{"compound": "GaF3(01-12) at its fivefold site", "system": "top Ga atom (originally bonded to 5 F) carrying 1 PEt3, 2.01 nm² cell", "method": "r²SCAN+rVV10", "remark": "a state may be metastable", "Bader charge of the Ga atom [e]": 1.95, "total Bader charge of the ligands [e]": 0.51, "outward displacement of the Ga atom [Å]": 0.44, "length of the Ga atom's shortest bond to the surface [Å]": 1.91, "number of the Ga atom's remaining bonds to the surface": 5}